DFT results

compound & symmetry & system & method & calculated band gap [eV] \\
\hline
Ga6P5As & P31m, No. 157 & (10-10) face, 11.6 Å thick film & GLLB-SC & 2.44 \\
VCuRb2S4 & Fddd, No. 70 & (010) face, 9.9 Å thick film & HSE12s & 1.57 \\
Ru2Sc3Mg & P4/mmm, No. 123 & (110) face, 6.8 Å thick film & r²SCAN+D3(BJ)-ATM & 0.00 \\
MgSc2Au4In & - & (11-20) film, about 12 Å thick ({110} on the underlying cubic axes), with Al for the outermost In & HSE06 & 0.00 \\
PdSr2Ba3 & Immm, No. 71 & - & OFR2 & 0.00 \\
AlCu2Ca & - & film with its surfaces parallel to the (11-20) planes, ~10 Å thick, outermost Al replaced by Si & HSEsol & 0.00 \\
GaCuNiRh & - & film with its surfaces parallel to the (110) planes, ~8 Å thick, outermost Cu replaced by Ag & PBEsol & 0.00 \\
Cd2ZnTe3 & C2 & (100) surface, 20.2 Å film & HISS+SOC & 2.01 \\
BiHfMg & P4/nmm, No. 129 & (100) face, 10.8 Å thick film & HSE06 & 0.00 \\
L12 Pd3Mn & Pm-3m, No. 221 & (111) face, 4.4 Å thick film & r²SCAN & 0.00 \\
ZnTiZr4 & P4/mmm, No. 123 & (101) face, 6.0 Å thick film & PBEsol & 0.00 \\
Y2S2Se & Immm, No. 71 & (010) face, 10.7 Å thick film & HSE06 & 2.92 \\